Calculations on gaseous TiOBr2⁺ (doublet, cation of: dibromooxotitanium) with ωB97X-D3(BJ) yield a harmonic wavenumber (mode 1 of 6 in ascending order) of 134 cm-1, a harmonic wavenumber (mode 2 of 6 in ascending order) of 144 cm-1, a harmonic wavenumber (mode 3 of 6 in ascending order) of 175 cm-1, a harmonic wavenumber (mode 4 of 6 in ascending order) of 276 cm-1, a harmonic wavenumber (mode 5 of 6 in ascending order) of 358 cm-1 and a harmonic wavenumber (mode 6 of 6 in ascending order) of 1189 cm-1. Calculations on an interstitial H atom adjacent to Si at the Zr position in m-ZrO₂ (charge +1, C1 symmetry, local vibrational mode: the 2nd highest of 6, a bend or wag of H across its bond to O) with PBEsol at r2SCAN's lattice yield a harmonic wavenumber of 1070 cm-1. With DFT (PBEsol), we obtain for the band of the N-C stretch of CH2 bonded to C and N (mixed with the N-C stretch of CH3 bonded to N; skeletal bend at Si bonded to four N; the highest in wavenumber of 3 such; one mode per cell) at the reacting site after the step Hf(NEtMe)4 → Hf(NEtMe)3* + NEtMe* on adsorbate-free β-Si₃N₄(0001) surface (simulation cell of 1.5 nm²) (remark: such values missed their lab check in r2SCAN+rVV10; the product may have lower forms) a harmonic wavenumber of 1193 cm-1. With r2SCAN+rVV10, we obtain for the band of the bend of OH bonded to two Al and Hf (mixed with the skeletal bend at CH bonded to two C; the 3rd highest in wavenumber of 3 such; 3 modes per cell) at the reacting site after the step O-H* + Hf(MeCp)2Me(OMe) → O-Hf(MeCp)2(OMe)* + CH4 on hydroxylated α-Al2O3(0001), with 15.3 bridging OH per nm² (1.4 nm² cell) (remark: such values missed their lab check in r2SCAN+rVV10; the product may have lower forms) a harmonic wavenumber (intensity-weighted mean) of 862 cm-1. With rev-vdW-DF2, we obtain for the band of the Ge-C stretch of CH3 bonded to Ge (one mode per cell) at the reacting site after the step SiH3CH3(g) → SiH3* + CH3* (at neighbouring atoms of two dimers in one row (bare Ge and bare Ge)) on otherwise H-terminated Si(001)-2×1 (simulation cell of 2.4 nm²) (remark: the product may have lower forms) a harmonic wavenumber of 546 cm-1. Calculations on N on S's site next to a vacancy of S in 2H-MoS2 (space group P63/mmc) (2H polytype, at the measured lattice, charge +1, C3v symmetry, local vibrational mode: the highest of 2, 2-fold degenerate) with RPBE (remark: the structure may be metastable in r2SCAN) yield a harmonic wavenumber of 686 cm-1. Calculations on an interstitial H atom adjacent to a vacant Hf site in HfSiO₄ (space group I4₁/amd, no. 141) (charge -1, C1 symmetry, local vibrational mode: the 2nd highest of 3 found about its light atoms, mainly a stretch of Si-O, in a phonon gap) with RPBE at r2SCAN's lattice (remark: its lab check passed, but had no case like this; further local modes may be missing) yield a harmonic wavenumber of 759 cm-1. Calculations on the band of the Ge-H stretch of GeH bonded to two Ge and Si (one mode per cell) on Si₀.₅Ge₀.₅(100)-(2×1) at 1 ML H coverage (one H on each dimer atom) (simulation cell of 1.2 nm²) with rev-vdW-DF2 (remark: one random arrangement of the alloy) yield a harmonic wavenumber of 1969 cm-1. With rev-vdW-DF2, we obtain for the band of the O-H stretch of OH bonded to Si (3 modes per cell) at the reacting site before the step O-H* + HfCl4 → O-HfCl3* + HCl on Q³ α-cristobalite SiO₂(101) surface (4.9 SiOH nm⁻²) (simulation cell of 1.6 nm²) (remark: such values missed their lab check in r2SCAN+rVV10) a harmonic wavenumber (intensity-weighted mean) of 3622 cm-1. With r2SCAN meta-GGA, we obtain for an interstitial H atom adjacent to B at the Ga position in wurtzite GaN (space group P6₃mc, no. 186) (charge +1, Cs symmetry, local vibrational mode: the 6th highest of 13, a bend or wag of H across its bond to N) (remark: may lie within the host's longitudinal optical band) a harmonic wavenumber of 780 cm-1, a harmonic wavenumber (¹⁰B in place of ¹¹B at the defect's B) of 782 cm-1 and a harmonic wavenumber (¹⁵N in place of ¹⁴N at an N 1.01 Å from the defect's H) of 774 cm-1. Calculations on the band of the antisymmetric Ru-O stretch of O bonded to three Ru (4 modes per cell) at the reacting site after the step O2 → O* + O* (O2 dissociates at its O-O bond) on pristine Ru(0001) slab (simulation cell of 1.0 nm²) with r2SCAN+rVV10 (remark: such values missed their lab check in r2SCAN+rVV10; the product may have lower forms) yield a harmonic wavenumber (intensity-weighted mean) of 428 cm-1. With rev-vdW-DF2, we obtain for the band of the O-H stretch of hydrogen-bonded OH2 bonded to Al (the 2nd highest in wavenumber of 6 such; one mode per cell) on AlN(0001) surface with 75% of the surface Al sites terminated by OH and 25% by H₂O (simulation cell of 1.0 nm²) (remark: the slab has an unscreened polarization field) a harmonic wavenumber of 2882 cm-1. With r2SCAN meta-GGA, we obtain for Ge at the Si position adjacent to C on the Si site in 4H-SiC (4H polytype, charge 0, Cs symmetry, local vibrational mode: the highest of 4, mostly of atoms other than the defect's C, in a phonon gap) (remark: its lab check passed, but had no case like this) a harmonic wavenumber of 715 cm-1. With ωB97X-D3(BJ), we obtain for gaseous BHBr (name: bromohydridoboron) a harmonic wavenumber (mode 1 of 3 in ascending order) of 734 cm-1, a harmonic wavenumber (mode 2 of 3 in ascending order) of 847 cm-1 and a harmonic wavenumber (mode 3 of 3 in ascending order) of 2660 cm-1. With ωB97X-D3(BJ), we obtain for gaseous VH3 (name: vanadium trihydride) a harmonic wavenumber (mode 1 of 6 in ascending order) of 172 cm-1, a harmonic wavenumber (mode 2 of 6 in ascending order) of 682 cm-1, a harmonic wavenumber (mode 3 of 6 in ascending order) of 682 cm-1, a harmonic wavenumber (mode 4 of 6 in ascending order) of 1736 cm-1, a harmonic wavenumber (mode 5 of 6 in ascending order) of 1736 cm-1 and a harmonic wavenumber (mode 6 of 6 in ascending order) of 1800 cm-1. Calculations on the band of the O-H stretch of OH bonded to Ge (3 modes per cell) at the reacting site before the step O-H* + Hf(NEtMe)4 → O-Hf(NEtMe)3* + HNEtMe on Ge(100)-(2×1):H,OH (one of each per dimer, OH at the same end of every dimer in a row) (simulation cell of 1.3 nm²) with rev-vdW-DF2 yield a harmonic wavenumber (intensity-weighted mean) of 3622 cm-1. With r2SCAN+rVV10, we obtain for a gain peak (mostly the symmetric C-H stretch of CH3 bonded to Si) in the infrared difference spectrum (after less before, reacting groups only, field normal to the surface, 20 cm-1 line width) of the step O-H* + SiMe3Cl → O-SiMe3* + HCl on hydroxylated monoclinic HfO₂(1̄11) slab carrying 2.3 bridging and 2.3 terminal OH groups per square nanometer (simulation cell of 1.3 nm²) (remark: such values missed their lab check in r2SCAN+rVV10; the product may have lower forms) a harmonic wavenumber of 3009 cm-1. Calculations on Al on Ga's site next to interstitial H in beta-Ga2O3 (space group C2/m) (charge +1, at a 6-fold site of Ga, Cs symmetry, local vibrational mode: the 2nd highest of 2, a bend or wag of H across its bond to O) with HSE06 at r2SCAN's lattice yield a harmonic wavenumber of 1030 cm-1. Calculations on an interstitial H atom adjacent to an interstitial H atom in 2H-WS₂ (space group P6₃/mmc, no. 194) (2H polytype, at the measured lattice, charge 0, C2h symmetry, local vibrational mode: the highest of 5, mainly a stretch of H-H) with RPBE yield a harmonic wavenumber of 4066 cm-1. Calculations on a vacant Ga site adjacent to B at the Ga position in zinc blende GaAs (space group F4̄3m, no. 216) (charge -3, Cs symmetry, local vibrational mode: the highest of 3) with PBEsol at r2SCAN's lattice yield a harmonic wavenumber (64-site cell, one k-point) of 546 cm-1. With ωB97X-D3(BJ), we obtain for gaseous ZnH(OH) (name: hydrido(hydroxo)zinc) a harmonic wavenumber (mode 1 of 6 in ascending order) of 473 cm-1, a harmonic wavenumber (mode 2 of 6 in ascending order) of 489 cm-1, a harmonic wavenumber (mode 3 of 6 in ascending order) of 668 cm-1, a harmonic wavenumber (mode 4 of 6 in ascending order) of 715 cm-1, a harmonic wavenumber (mode 5 of 6 in ascending order) of 2008 cm-1 and a harmonic wavenumber (mode 6 of 6 in ascending order) of 3931 cm-1. Calculations on gaseous InBr2 (name: indium dibromide) with ωB97X-D3(BJ) yield a harmonic wavenumber (mode 1 of 3 in ascending order) of 60 cm-1, a harmonic wavenumber (mode 2 of 3 in ascending order) of 231 cm-1 and a harmonic wavenumber (mode 3 of 3 in ascending order) of 272 cm-1. Calculations on the band of the twist of CH2 bonded to C and S (mixed with the rock of CH3 bonded to C; the higher in wavenumber of 2 such; one mode per cell) at the reacting site after the step EtSH → SEt* + H* (EtSH dissociates at a bond to H) on pristine Co(0001) slab (simulation cell of 0.8 nm²) with rev-vdW-DF2 (remark: such values missed their lab check in r2SCAN+rVV10; the product may have lower forms) yield a harmonic wavenumber of 1208 cm-1. With r2SCAN meta-GGA, we obtain for Al on Ga's site next to Si on Ga's site in InGaZnO4 (space group P2/m) (Ga and Zn ordered in rows, charge +1, C1 but nearly Cs symmetry, local vibrational mode: the 3rd highest of 6) (remark: its lab check passed, but had no case like this) a harmonic wavenumber of 821 cm-1 and a harmonic wavenumber (³⁰Si in place of ²⁸Si at the defect's Si) of 817 cm-1.